cubic diamond (carbon), substitutional Cd, q = -2 / r²SCAN + T-matrix (remark: not checked against measurements) / ν_res for phonon scattering 5.9 THz
β-Si3N4 in P63/m, Ca on Si's site, charge -2 / PBEsol (partly with r²SCAN force constants) + T-matrix (remark: not checked against measurements; the defect's scattering is probably a little low; a weak resonance can come from the cell's size; this method makes the pure crystal's conductivity far too high) / ν_res for phonon scattering 2.6 THz
zinc blende boron monophosphide in F-43m, cubic, Sb-for-B substitution, q = +2 / HSE06 (partly with r²SCAN force constants) + T-matrix (remark: not checked against measurements; from a small supercell, whose images affect the defect strongly) / ν_res for phonon scattering 3.8 THz
cubic BAs in F-43m, Ti on B's site, neutral, 1 unpaired electron, Ti relaxed off the site, like an interstitial beside a vacancy / HSE06 (partly with r²SCAN force constants) + T-matrix (remark: not checked against measurements; leaves out scattering by the defect's spin or reorientation; rough, as its electronic state depends on the k-points) / ν_res for phonon scattering 2.6 THz
indium monophosphide, C-for-In substitution, q = +1 / HSE06 (partly with r²SCAN force constants) + T-matrix (remark: not checked against measurements; the defect's scattering is probably a little low; a weak resonance can come from the cell's size) / ν_res for phonon scattering 3.2 THz
gallium monoarsenide, Sn-for-As substitution, q = -1 / HSE06 (partly with r²SCAN force constants) + T-matrix (remark: not checked against measurements; the defect's scattering is probably a little low; a weak resonance can come from the cell's size) / ν_res for phonon scattering 1.9 THz
4H-SiC in P63mc, Ge on C's site, 4H polytype, hexagonal (h) C site, neutral / r²SCAN + T-matrix (remark: not checked against measurements) / ν_res for phonon scattering 5.3 THz
germanium, substitutional P, q = +1 / r²SCAN + T-matrix (remark: not checked against measurements) / ν_res for phonon scattering 3.7 THz
wurtzite GaN in P63mc, interstitial Ni, charge +2, 2 unpaired electrons / r²SCAN + T-matrix (remark: not checked against measurements; the defect's scattering is probably a little low; a weak resonance can come from the cell's size; leaves out scattering by the defect's spin or reorientation) / ν_res for phonon scattering 3.4 THz
zinc blende boron nitride, Mg interstitial, q = +2 / r²SCAN + T-matrix (remark: not checked against measurements; the defect's scattering is probably a little low; a weak resonance can come from the cell's size) / ν_res for phonon scattering 8.6 THz
corundum (aluminum(III) oxide), Ag-for-Al substitution, defect charge -2, Ag relaxes away from the ideal site / PBEsol (partly with r²SCAN force constants) + T-matrix (remark: not checked against measurements; the defect's scattering is probably a little low; a weak resonance can come from the cell's size) / ν_res for phonon scattering 2.5 THz
elemental silicon, Zn interstitial, uncharged / r²SCAN + T-matrix (remark: not checked against measurements) / ν_res for phonon scattering 2.7 THz